DFT results

## tetragonal Zn4SSeTe2 (space group P-42m)
HSE06@PBE results
calculated largest energy gap near the Fermi level: 1.807 eV
calculated E_LUMO − E_HOMO: 1.807 eV